Calculated properties

Q: What does r²SCAN give for LiCaBr5 (Pnma)?
A: The shear modulus is 5 GPa and the Young's modulus is 13 GPa.

Q: What does r2SCAN+rVV10 give for the TlNbI3Br2Cl(01-1) surface (P1, triclinic)?
A: The surface energy is 0.16 J/m².

Task: estimate the r2SCAN+rVV10 result for RbCu2VTe4 (Ama2, orthorhombic).
Answer: density 5.43 g/cm³, energy above competing phases 13 meV/atom and cohesive energy 3.51 eV/atom

Task: estimate the r²SCAN result for the (100) surface of Pd4ZnAl3 (I4/mmm).
Answer: work function 4.82 eV